First-principles data

HSE06 gives RbTl2AlF6 in R-3m, no. 166 a theoretical bandgap energy of 5.80 eV.